crystal, system, method, remark, ΔE_ads before reaction (negative if bound) [eV]
Si(111) whose top-layer Si atoms each carry one Cl, "etch step (*Si)3SiCl + Cl2(g) → (*Si)2SiCl2 + *SiCl (Cl2 breaking the Si-Si back bond), surface unit cell of 1.15 nm²", rev-vdW-DF2//r2SCAN+rVV10, not checked against measurements, -0.15